Calculated properties

Al8Ge [I4/mmm], Zn-on-Al substitution (next to 11 Al and 1 Ge), 1 in 24 by HSE06 => near-Fermi-level density of states (DOS, window half-width ≈ 0.4 eV) 0.336 states/eV per atom